Calculated properties

a-HfO₂ (F coverage: 6.7 nm⁻²), reaction [C6H6N]H* + Ru(EtCp)2 → [C6H6N]Ru(EtCp)* + EtCpH (Ru(EtCp)2 = bis(ethylcyclopentadienyl)ruthenium) at a full inhibitor layer of aniline (bound by aniline → aniline*; 3.3 per nm²), less one molecule per cell,, 1.19 nm² cell, gas at 10 Pa; transition-state theory on rev-vdW-DF2//r2SCAN+rVV10 (remark: not checked against measurements; one patch of a glass that a learned potential made; other bonds change too; the slab has a lower form; with estimated vibrations); E_A (Arrhenius) for volatile product desorption at 250 °C 0.81 eV; log10 of the rate coefficient for desorption of the gaseous product in s⁻¹ at 250 °C 10.5
methylated a-SiO₂ (SiOCH model) with 2.8 Si-CH₃ and 1.4 OH per nm², reaction [C7H17NO2Si]H* + Ru(EtCp)2 → [C7H17NO2Si]Ru(EtCp)* + EtCpH (Ru(EtCp)2 = bis(ethylcyclopentadienyl)ruthenium) at a full inhibitor layer of (3-aminopropyl)triethoxysilane (bound by APTES + H* → SiC7H18NO2* + C2H6O; 0.7 per nm²), 1.45 nm² cell, gas at 10 Pa; transition-state theory on optB88-vdW//r2SCAN+rVV10 (remark: not checked against measurements; one patch of a glass that a learned potential made; the separated products may be too high; the slab may have a lower form; with estimated vibrations); E_A (Arrhenius) for volatile product desorption at 250 °C 1.00 eV; log10 of the rate coefficient for desorption of the gaseous product in s⁻¹ at 250 °C 9.5
wurtzite CoO(0001) with 5.7 bridging OH per nm² (a model of cobalt's native oxide), reaction [C4H9O3P]H* + MoCl5 → [C4H9O3P]MoCl4* + HCl at a full inhibitor layer of butylphosphonic acid (bound by BuPO3H2 → PC4H10O3* + H*; 2.8 per nm²), 1.40 nm² cell, gas at 10 Pa; transition-state theory on r2SCAN+rVV10 (remark: not checked against measurements; a chelated product may be lower; the separated products may be too high; with estimated vibrations); E_A (Arrhenius) for volatile product desorption at 400 °C 0.45 eV; log10(A_des / s⁻¹) for the gaseous product at 400 °C 15.2; log10 of the rate coefficient for desorption of the gaseous product in s⁻¹ at 400 °C 11.8